{"formula": "WF6 on hydroxylated α-quartz SiO2(0001) with 9.7 geminal (Q2) silanols per nm²", "case": "molecular adsorption, coverage 0.70 nm⁻²", "xc": "r2SCAN+rVV10", "remark": "this method missed its lab check", "adsorbate binding energy E_b (more negative = stronger binding) [eV]": -0.34}
{"formula": "HCHO adsorption on Si(100)-2×1 with a single Cl on each atom of every dimer", "case": "molecular adsorption, coverage 0.85 nm⁻²", "xc": "rev-vdW-DF2//r2SCAN+rVV10", "remark": "not checked against measurements; at best metastable, as a reacted form is lower in r2SCAN+rVV10", "adsorbate binding energy E_b (more negative = stronger binding) [eV]": -0.14}
{"formula": "W(NtBu)2(NMe2)2 adsorbed on bare α-Al2O3(0001)", "case": "molecular adsorption, coverage 0.73 nm⁻²", "xc": "ωB97M-V//r2SCAN+rVV10", "remark": "not checked against measurements", "adsorbate binding energy E_b (more negative = stronger binding) [eV]": -4.10}
{"formula": "NH3(ad) on a Ru(0001) slab preloaded with 1.3 C5H4Et groups per nm²", "case": "surface cell area 1.59 nm²", "xc": "rev-vdW-DF2", "remark": "this method missed its lab check on clean surfaces", "adsorption energy ΔE_ads (exothermic negative) [eV]": -1.00}
{"formula": "atomic O adsorbed on bare amorphous HfO2", "case": "0.84/nm² coverage", "xc": "ωB97M-V//r2SCAN+rVV10", "remark": "not checked against measurements; one small patch, and a learned potential made the glass", "adsorbate binding energy E_b (more negative = stronger binding) [eV]": -2.73, "E(adsorbate/surface) − E(surface) − ½E(O2) [eV]": -0.06}
{"formula": "HfCl4 at the β-Si3N4(0001) surface, 6.0 Si–H bonds and 6.0 NH per nm²", "case": "molecular adsorption, coverage 0.67 nm⁻²", "xc": "CCSD(T)-corrected RPA+rSE//r2SCAN+rVV10", "remark": "not checked against measurements", "adsorbate binding energy E_b (more negative = stronger binding) [eV]": -0.62}